With r2SCAN ΔSCF on r2SCAN+rVV10 geometries, we obtain for a surface Ta atom (bonded to 5 N, and to N of the adsorbate; 0.1 Å below the adsorbate-free surface's top heavy atom) beside intact adsorbed N2O on TaN(100) (cubic, clean, distorted) (coverage 0.65 per nm²) (remark: its lab check passed, but had no case like this; the thin slab distorts; the surface is metastable, as it has a lower form; the slab is probably too thin, so it may be 0.4 eV off; its calibration, in a metal, may not carry over; at best metastable, as a reacted form is lower) a Ta 4f7/2 core-electron binding energy (CEBE) from E_F on a scale anchored to one measured line of 24.32 eV.
Calculations on a surface Ta atom (bonded to 10 Ta, and to Cl of the adsorbate; level with the adsorbate-free surface's top heavy atom; one of 6 alike) beside reacted AlCl3 (split into Al (on Ta) and 3 × Cl (on Ta)) on Ta(110) (clean surface) (coverage 0.81 per nm²) with RPBE ΔSCF on r2SCAN+rVV10 geometries (remark: its lab check passed, but had no case like this; other products may be lower) yield a Ta 4f7/2 core-electron binding energy (CEBE) from E_F on a scale anchored to one measured line of 22.00 eV and a Ta 4f7/2 binding energy shift relative to the substrate peak of 0.43 eV.
With r2SCAN ΔSCF on r2SCAN+rVV10 geometries, we obtain for a Ta atom (bonded to 5 Cl, and to O of the surface) of intact adsorbed TaCl5 on a-SiO2 (4.1 Si-CH3/nm²) (coverage 0.69 per nm²) (remark: its lab check passed, but had no case like this; one small patch, and a learned potential made the glass; its calibration, in a metal, may not carry over; less sure for a transition metal in a compound) a Ta 4f7/2 binding energy (referenced to the vacuum level of the adsorbate-free surface, calibrated to one measured line) of 32.44 eV.